{"formula": "tetragonal Y2SiS", "sg": "I41/amd, #141", "case": "neutral V_Y center, 32-atom supercell, referenced to the pure elements", "xc": "DFT (r2SCAN)", "formation energy [eV]": 5.37}
{"formula": "orthorhombic Ta2HfC2", "sg": "Immm, #71", "case": "neutral Ta_Hf center, 35-atom supercell, referenced to the pure elements", "xc": "DFT (r2SCAN)", "formation energy [eV]": 0.81}